r2SCAN+U shifted to the HSE06 gap gives magnesium manganite (MgMn2O4) (Cm) a refractive index at 24° from [001] at a wavelength of 589 nm of 2.21, a refractive index at 589 nm in a direction 59° from the a axis of 2.40 and a RI at 589 nm (along b) of 2.42. r2SCAN+rVV10 shifted to the HSE06 gap gives PrKTe2 (R-3m) an ordinary refractive index at 589 nm of 2.94 and a n (E ∥ c, λ = 589 nm) of 2.61. r2SCAN+rVV10 shifted to the HSE06 gap predicts that Ag3NbTe2S2 (Cmm2) has an index of refraction along a at a wavelength of 589 nm of 3.34, a RI at 589 nm (along b) of 2.91 and a n (E ∥ c, λ = 589 nm) of 2.95. r2SCAN+rVV10 shifted to the HSE06 gap predicts that CsCl3 (R-3m) has an ordinary refractive index at 589 nm of 1.62 and a n (E ∥ c, λ = 589 nm) of 2.68.